When Sb incorporated on the As sublattice (site 1 of 2) in monoclinic In6GaP5As2 (Cm, no. 8) (on 1 of 6 sublattice sites) is calculated with PET-OMat-S+D3(BJ) (machine-learned potential), the energy of substitution is 0.59 eV. We ran DFT (LDA) on tetragonal YCo4Sn2Ge4(001) (I-42m, no. 121) (8.3 Å thick film) and found that its DOS within ~0.2 eV of EF is 0.611 states/eV per atom. When a sheet of CaO4Cl2 is calculated with HISS, the E_vac − E_VBM is 6.46 eV. We ran MS-B86bl on a neutral Te vacancy (next to 4 Sr and 2 Y) in Sr4YTe5 (I4/m) (30-atom cell) and found that its DOS within ~0.4 eV of EF is 0.370 states/eV per atom. We ran DFT-HSE06 on monoclinic TaNi6Cu5(001) (P2/m, no. 10) (12.2 Å thick film) and found that its computed band-gap energy is 0.00 eV. We ran DFT-HSE06 on tetragonal Rb2TeBr4I2 (I4/m, no. 87) and found that its computed largest energy gap near the Fermi level is 2.353 eV and its computed occupied-unoccupied gap is 2.353 eV. When a neutral Mn vacancy in ScMnFe4 (F-43m) (24-atom cell, from the pure elements) is calculated with MACE-MPA-0 (machine-learned potential), the formation energy is 2.14 eV. We ran PET-OMat-S (machine-learned potential) on the (100) surface of Sc3SeS2 (Immm) (3.7 Å film) and found that its γ_surf is 0.87 J/m2. When trigonal Ni6Cu3Sn2Sb (P-3m1, no. 164) is calculated with DFT-r2SCAN, the a is 4.189 Å and the cell parameter along the c axis is 10.24 Å. When a neutral Ti-on-Te antisite (next to 3 Hf) in a sheet of Hf2TiSe2Te4 (27-atom simulation cell, with respect to the elemental phases) is calculated with r²SCAN+SOC (remark: doubtful: it includes the strain energy of another functional's geometry), the formation energy is 3.73 eV. When a neutral missing Ru atom in orthorhombic RuRh3Al4 (Pmmm, no. 47) (32-atom simulation cell, with respect to the elemental phases) is calculated with DFT-r2SCAN, the formation energy is 2.19 eV. When a neutral missing Cs atom in monoclinic Cs2TeO2F4 (C2/m, no. 12) (36-atom simulation cell, with respect to the elemental phases) is calculated with DFT-HSE06 (remark: doubtful: it includes the strain energy of another functional's geometry), the formation energy is 6.24 eV. We ran DFT (LDA) on N substituting for O in Y2BiO2 (I4/mmm) (1 in 10) (remark: doubtful: it includes the strain energy of another functional's geometry) and found that its energy of substitution is 4.10 eV. When neutral H at an interstitial site in orthorhombic InGa2Al5N8 (C222, no. 21) (supercell size: 32 atoms) is calculated with N12, the optical reflectivity at a wavelength of 589 nm is 12.03 %, the refractive index n (λ = 589 nm) is 2.056, the k at 589 nm is 0.096, the refractive index n (λ = 193 nm) is 2.767 and the k at 193 nm is 1.353. When orthorhombic Fe5PtPdNi (Pmm2, no. 25) is calculated with DFT-PBEsol, the DOS within ~0.4 eV of EF is 0.961 states/eV per atom, the spin polarisation near the Fermi level is -39.62 % and the maximum spin magnetic moment on a single atom is 2.804 Bohr magnetons. We ran DFT-r2SCAN on V2S3 (R-3c) and found that its V/N is 15.6 Å³/atom.